Computed values

Formula	Space group	System	Theory	Volume per atom [Å³ per atom]
Mo-Ir-Ni compound MoIrNi	P2_1/m	-1.5% biaxial strain in the (001) plane	r2SCAN	13.2
LiAgC2	P-6m2	+3% biaxial strain in the (0001) plane	MACE-MPA-0 (machine-learned potential)	18.9
HfTiN2O	I4mm	-	MS-B86bl	15.8
Sn3PtS7Te	R3m	+2% uniaxial strain along [0001]	PBEsol	24.1